{"compound": "Ba2Mn2Sb2O", "space_group": "P63/mmc", "system": "(0001) surface, ending in Mn over Sb, from the bulk band edges", "method": "HSE06", "ionization energy [eV]": 4.87}